PBE+D4 run on CdHg2Zn2Te5 [No. 8] finished: calculated widest gap near the Fermi level = 0.374 eV, calculated gap between filled and empty levels = 0.374 eV
HSEsol run on ordered Sc0.5Al0.5N [No. 166] finished: calculated widest gap near the Fermi level = 1.868 eV, calculated gap between filled and empty levels = 1.868 eV
PBE run on SnSi4C3Ge2 [No. 156], neutral germanium-site vacancy (4-fold site), 30-atom simulation cell, with respect to the elemental phases finished: formation energy = 0.15 eV
LDA run on rutile VO2 [No. 136], neutral oxygen-site vacancy, 24-atom host supercell finished: density of states within about 0.4 eV of the Fermi level = 0.646 states/eV per atom, spin polarisation near the Fermi level = 11.91 %, largest spin moment on one atom = 0.484 μB
PBE run on NaLaOSe [R3m], neutral Cu interstitial, 28-atom cell finished: largest shift of a host atom = 0.411 Å
PBEsol run on Ag5InSn2 [No. 25], gallium substituting for tin (site 2 of 2), dopant: Ga, 25% finished: density of states within about 0.4 eV of the Fermi level = 0.310 states/eV per atom
r2SCAN run on LaAlTa2O8 [No. 8] finished: density = 6.287 g/cm³, mean distance to the nearest neighbour = 1.917 Å, lattice constant a = 12.70 Å, lattice constant b = 3.870 Å, lattice constant c = 7.595 Å, β of the conventional cell = 111.9 °
revPBE run on SrAl4 [No. 139], cesium substituting for strontium, 1/5 substitution (remark: doubtful: it includes the strain energy of another functional's geometry) finished: substitution energy = 1.98 eV
PBE run on KMnP [P4/nmm], (100) surface, 3.8 Å film (remark: not the ground state) finished: work function = 3.29 eV
PBE run on L10 PtFe (110) surface, 3.8 Å thick layer finished: work function = 4.82 eV
HSE06@PBE run on CuPt-ordered GaAlAs2 [R3m], (11-20) surface, 8.0 Å film finished: calculated smallest direct gap = 2.133 eV
r2SCAN run on MnP-type FeP (100) surface [No. 62], 10.2 Å thick layer (remark: not the ground state; doubtful) finished: work function = 5.07 eV
PBEsol run on YVRu2 [P4/mmm], (110) surface, 6.5 Å film finished: mean distance to the nearest neighbour = 2.568 Å, distance between the film's outermost nuclei = 5.240 Å, shortest distance between two atoms = 2.431 Å
RPBE+D3 run on zincblende AlSb (110) surface, 10.9 Å thick layer finished: ionization potential = 4.59 eV [experiment: ionisation energy 5.15 eV (single crystal, (110) face, photoelectric threshold)]
PBE run on Zr3Cu4Si2 [No. 189], arsenic substituting for silicon, dopant: As, 16.7% finished: density of states within about 0.4 eV of the Fermi level = 0.420 states/eV per atom
LDA run on ordered Sc0.6In0.4N [No. 71] finished: calculated band gap = 1.01 eV